crystal	system	theory	average distance between the defect Si atom and 4 neighboring N atoms [angstrom]
AlN	Mg_Al-Si_Al pair, charge state 0, C1 symmetry	RPBE at r²SCAN's lattice	1.776